RPBE run on Ru at the Σ3 (111)[1-10] symmetric tilt grain boundary in bcc W, 1.44 solute atoms per nm² (remark: the same calculation in r2SCAN missed its lab check) finished: E_seg at the most stable site (reference: most stable site in bulk W, negative = bound) = -1.40 eV